First-principles data

Crystal & Space group & Case & Theory & Result \\
\hline
trigonal ordered CdS$_{0.75}$Se$_{0.25}$ & P3m1 & Au$_\text{Cd}$ center (site 4 of 4), 6.25% Au & DFT (PBEsol) & a 4.141 angstrom; c lattice constant 13.60 angstrom; ΔV/V (per-atom volumes) -0.712 % \\
monoclinic Ga$_4$Al$_3$N$_4$P$_3$ & Cm & C$_\text{N}$ center (site 4 of 4), 12.5% C & DFT (PBEsol) & a 11.42 angstrom; b 3.355 angstrom; c lattice constant 10.56 angstrom; ⟨d$_{NN}$⟩ (dopant site, 4-fold coordination) 1.969 angstrom; ΔV/V (per-atom volumes) 0.232 % \\
tetragonal ordered Hf$_{0.75}$Zr$_{0.25}$O$_2$ & P$\bar{4}$m2 & Ta$_\text{Hf}$ center (site 1 of 2), 8.33% Ta & DFT (r2SCAN) & a 3.573 angstrom; c lattice constant 10.36 angstrom; ⟨d$_{NN}$⟩ (dopant site, 4-fold coordination) 2.007 angstrom; ΔV/V (per-atom volumes) -0.066 % \\
rhombohedral HfZrCN & R3m & - & DFT (r2SCAN) & a 3.260 angstrom; c lattice constant 16.01 angstrom \\